DFT results

Crystal & Space group & Functional & Result \\
\hline
tetragonal CaTe2 & I4/mcm & r²SCAN+rVV10 & me* in the ab plane 0.32 m_e; effective electron mass in the c direction 3.0 m_e \\
Sc2IrCu & P4/mmm & DFT (r2SCAN) & ħω_p 5.27 eV; rms band velocity at the Fermi level 5.79 ×10⁵ m/s; product of resistivity and mean free path 10.4 ×10⁻¹⁶ Ω m²; plasma frequency along the direction where it is lowest 4.45 eV; max. plasma freq. 5.64 eV; resistivity scaling figure of merit ρλ for the best axis 9.06 ×10⁻¹⁶ Ω m² \\
rhombohedral TlLi2RbBr6 & R3 & r²SCAN+rVV10 & volume per atom 29.0 A^3/atom \\
monoclinic PuSrNa2Br8 & P2/m & r²SCAN+rVV10 & volume per atom 33.3 A^3/atom \\